{"formula": "rhombohedral Ca2Pb6Sn11O30", "sg": "R-3, #148", "xc": "r2SCAN+rVV10", "formation energy [eV/atom]": -1.8}
{"formula": "cubic WMoRe2", "sg": "Fm-3m, #225", "xc": "r2SCAN", "formation energy [eV/atom]": 0.1}
{"formula": "monoclinic K2Mn3F6", "sg": "C2/m, #12", "xc": "r2SCAN+U", "formation energy [eV/atom]": -2.4}
{"formula": "cubic ScRu2", "sg": "Fd-3m, #227", "xc": "r2SCAN", "formation energy [eV/atom]": -0.4}